DFT results

## PdAuCoSn2 (#156)
BLYP results
volume: 20.1 Å³/atom

## Mg4SSe2Te (#25)
HISS results
volume: 26.9 Å³/atom

## CaCuO2 (#123), -0.75% [110] uniaxial strain
DFT-HSE06 results
volume: 11.7 Å³/atom

## IrPtAg2Cu6 (#6)
MS-PBEl results
volume: 13.3 Å³/atom

## NiTaP2 (#194)
DFT-r2SCAN results
volume: 14.0 Å³/atom

## V3S2 (#139)
vdW-DF2 results
volume: 16.4 Å³/atom

## GaB2P3 (#156)
DFT-PBEsol results
volume: 14.1 Å³/atom

## In3GaAlAs5 (#160)
DFT-r2SCAN results
volume: 26.2 Å³/atom

## MnCu2SnTe3Se (#8)
DFT-r2SCAN results
volume: 27.9 Å³/atom

## Au2GeSe3 (#44)
DFT-r2SCAN results
volume: 25.3 Å³/atom

## Pb4C3Ge (#121)
vdW-DF-cx results
volume: 22.2 Å³/atom

## PbRuTeO6 (#149)
DFT-r2SCAN results
volume: 14.3 Å³/atom